Q: What does B2GP-PLYP-D3(BJ)//ωB97X-D3(BJ) give for gaseous Hf(EtCp)(NMe2)⁻ (doublet, anion of: (dimethylamido)(ethylcyclopentadienyl)hafnium) (remark: spin-contaminated)?
A: The ΔE_elec (quartet − doublet) is 0.49 eV.

Q: What does PBE0-D3(BJ)//ωB97X-D3(BJ) give for gaseous RuO2(OH) (name: hydroxodioxoruthenium)?
A: The ΔE_elec (quartet − doublet) is 0.34 eV.

Task: estimate the ωB97M-V//ωB97X-D3(BJ) result for gaseous IrCl3⁺ (doublet, cation of: iridium trichloride) (remark: a ground state's spin is unsure).
Answer: ΔE_elec (quartet − doublet) 0.06 eV

Q: What does PBE0-D3(BJ)//ωB97X-D3(BJ) give for gaseous Fe(chd)(CO)2⁺ (doublet, cation of: dicarbonyl(1,3-cyclohexadiene)iron)?
A: The ΔE_elec (quartet − doublet) is 0.31 eV.

Task: estimate the PBE0-D3(BJ)//ωB97X-D3(BJ) result for gaseous Rh(NH2)2 (name: diamidorhodium).
Answer: ΔE_elec (quartet − doublet) 0.37 eV

Task: estimate the r2SCAN-D4//ωB97X-D3(BJ) result for gaseous Co(MeCp)2 (name: bis(methylcyclopentadienyl)cobalt).
Answer: ΔE_elec (quartet − doublet) 0.68 eV

Q: What does ωB97M-V//ωB97X-D3(BJ) give for gaseous IrOBr⁻ (doublet, anion of: bromooxoiridium) (remark: a ground state's spin is unsure)?
A: The ΔE_elec (quartet − doublet) is 0.02 eV.

Task: estimate the ωB97M-V//ωB97X-D3(BJ) result for gaseous RhCp(NCMe)⁻ (doublet, anion of: (acetonitrile)(cyclopentadienyl)rhodium) (remark: spin-contaminated).
Answer: ΔE_elec (quartet − doublet) 0.33 eV

Task: estimate the r2SCAN-D4//ωB97X-D3(BJ) result for gaseous WF2Cl2⁻ (doublet, anion of: dichlorodifluorotungsten).
Answer: ΔE_elec (quartet − doublet) 0.09 eV

Q: What does PBE0-D3(BJ)//ωB97X-D3(BJ) give for gaseous WF2(NH2) (name: amidodifluorotungsten) (remark: a ground state's spin is unsure)?
A: The ΔE_elec (quartet − doublet) is -0.15 eV.

Task: estimate the PBE0-D3(BJ)//ωB97X-D3(BJ) result for gaseous RuOCl2⁻ (doublet, anion of: dichlorooxoruthenium).
Answer: ΔE_elec (quartet − doublet) 0.21 eV

Q: What does PBE0-D3(BJ)//ωB97X-D3(BJ) give for gaseous RhOBr2 (name: dibromooxorhodium)?
A: The ΔE_elec (quartet − doublet) is 0.54 eV.

Q: What does B2GP-PLYP-D3(BJ)//ωB97X-D3(BJ) give for gaseous FeCpCl(CO)2⁻ (doublet, anion of: dicarbonylchloro(cyclopentadienyl)iron) (remark: spin-contaminated)?
A: The ΔE_elec (quartet − doublet) is 1.03 eV.

Task: estimate the ωB97M-V//ωB97X-D3(BJ) result for gaseous TiCl2(NH3)⁻ (doublet, anion of: amminedichlorotitanium) (remark: a ground state's spin is unsure; spin-contaminated).
Answer: ΔE_elec (quartet − doublet) 0.10 eV

Q: What does PBE0-D3(BJ)//ωB97X-D3(BJ) give for gaseous Mo(C6H6)(CO)⁺ (doublet, cation of: (benzene)(carbonyl)molybdenum)?
A: The ΔE_elec (quartet − doublet) is 0.47 eV.

Task: estimate the ωB97M-V//ωB97X-D3(BJ) result for gaseous MoCl2(PMe3)2⁻ (doublet, anion of: dichlorobis(trimethylphosphine)molybdenum) (remark: a ground state's spin is unsure).
Answer: ΔE_elec (quartet − doublet) 0.03 eV

Q: What does r2SCAN-D4//ωB97X-D3(BJ) give for gaseous PtBr2⁺ (doublet, cation of: platinum dibromide) (remark: a ground state's spin is unsure)?
A: The ΔE_elec (quartet − doublet) is -0.05 eV.

Q: What does ωB97M-V//ωB97X-D3(BJ) give for gaseous NiBr2⁺ (doublet, rearranged, cation of: nickel dibromide) (remark: a ground state's spin is unsure; spin-contaminated)?
A: The ΔE_elec (quartet − doublet) is 0.12 eV.

Q: What does ωB97M-V//ωB97X-D3(BJ) give for gaseous IrF5⁻ (doublet, anion of: iridium pentafluoride)?
A: The ΔE_elec (quartet − doublet) is 0.33 eV.

Q: What does PBE0-D3(BJ)//ωB97X-D3(BJ) give for gaseous ZrBr2⁻ (doublet, anion of: zirconium dibromide) (remark: a ground state's spin is unsure)?
A: The ΔE_elec (quartet − doublet) is -0.07 eV.

Q: What does B2GP-PLYP-D3(BJ)//ωB97X-D3(BJ) give for gaseous OsI4⁺ (doublet, cation of: osmium tetraiodide) (remark: the ion may have a lower form)?
A: The ΔE_elec (quartet − doublet) is 0.37 eV.

Q: What does B2GP-PLYP-D3(BJ)//ωB97X-D3(BJ) give for gaseous W(CO)2(N2)⁻ (doublet, anion of: dicarbonyl(dinitrogen)tungsten)?
A: The ΔE_elec (quartet − doublet) is 0.84 eV.

Q: What does B2GP-PLYP-D3(BJ)//ωB97X-D3(BJ) give for gaseous Mo(cod)(CO)⁻ (doublet, anion of: carbonyl(1,5-cyclooctadiene)molybdenum) (remark: spin-contaminated)?
A: The ΔE_elec (quartet − doublet) is 0.56 eV.

Task: estimate the B2GP-PLYP-D3(BJ)//ωB97X-D3(BJ) result for gaseous MoOCl(OtBu)⁻ (doublet, anion of: (tert-butoxo)chlorooxomolybdenum).
Answer: ΔE_elec (quartet − doublet) 0.39 eV